DFT results

La3BiO7 (Cmcm), (011) surface, ending in O over 2 O
functional: r²SCAN
surface energy: 0.80 J/m2

Sr(SCN)2 (strontium thiocyanate) (C2/c), (100) slab, S termination above C
functional: r²SCAN
surface energy: 0.18 J/m2

K4Ru(NO2)6 (potassium hexanitroruthenate(II)) (R-3), (10-14) slab, O termination above O, K (out of KN), N (out of KN), O and K
functional: r²SCAN
surface energy: 0.23 J/m2

LaCF (C2/m), (001) slab, F termination above La
functional: r²SCAN
surface energy: 0.44 J/m2

NiAu2F8 (P21/c), (011) surface, ending in F over F, Au, F and F
functional: r2SCAN+U
surface energy: 0.32 J/m2

Zr5Sn2C3 (R-3m), (01-12) surface, ending in Sn over Zr, Zr, C and ZrC
functional: r²SCAN
surface energy: 1.69 J/m2

Y2FeCrO6 (P21/c), (111) slab, O termination above 3 O
functional: r2SCAN+U
surface energy: 1.51 J/m2

BaZrV2O8 (P-3m1), (10-12) slab, O termination above O
functional: r²SCAN
surface energy: 0.53 J/m2

YFe4Al8 (I4/mmm), (110) slab, a half-occupied layer of Fe termination above 2 Al
functional: r²SCAN
surface energy: 2.00 J/m2

ScZr2N2 (Immm), (011) slab, Zr termination above N
functional: r²SCAN
surface energy: 2.07 J/m2

Li2SrGeS4 (I-42m), (100) slab, 2 S termination above Li2SrGe
functional: r²SCAN
surface energy: 0.50 J/m2

RuIn3 (P42/mnm), (100) slab, a half-occupied layer of In termination above RuIn2
functional: r²SCAN
surface energy: 1.25 J/m2

Hf2Ag (I4/mmm), (103) surface, ending in Hf2Ag over Hf2Ag
functional: r²SCAN
surface energy: 1.85 J/m2

GaAl2C (P63/mmc), (10-10) slab, Ga (out of GaAl2) termination above 2 Al (out of GaAl2) and 2 C
functional: r²SCAN
surface energy: 1.07 J/m2

La2RhSi3 (P6/mmm), (10-10) slab, a half-occupied layer of La termination above 2 Si
functional: r²SCAN
surface energy: 1.58 J/m2

C-type lanthanum sesquioxide, (111) slab, 3 O termination above 3 O and 3 O
functional: r²SCAN
surface energy: 0.75 J/m2

FeB (Cmcm), (001) surface, ending in FeB over FeB
functional: r²SCAN
surface energy: 3.18 J/m2

YCoGe (Pnma), (100) slab, Ge termination above Co
functional: r²SCAN
surface energy: 1.66 J/m2

ordered NiGe0.5Si0.5 (Pmn21), (010) slab, Ge termination above 2 Ni
functional: r²SCAN
surface energy: 1.88 J/m2

Cr2Te3 (dichromium tritelluride) (P-31c), (10-10) slab, a half-occupied layer of Cr2Te4 termination above Cr3Te4
functional: r²SCAN
surface energy: 0.63 J/m2

C4H14F2N2O10P2U2 (P-1), (10-2) slab, OF termination above 2 H
functional: r2SCAN+rVV10
surface energy: 0.33 J/m2

cation-ordered wurtzite Zn3WN4, (010) slab, Zn2N2 termination above ZnWN
functional: r²SCAN
surface energy: 0.99 J/m2

Y2SnSe4 (C2/m), (20-1) surface, ending in Se over Y
functional: r2SCAN+rVV10
surface energy: 0.52 J/m2

LaPdAsO (P4/nmm), (100) slab, LaPdAsO termination above LaPdAsO
functional: r²SCAN
surface energy: 0.91 J/m2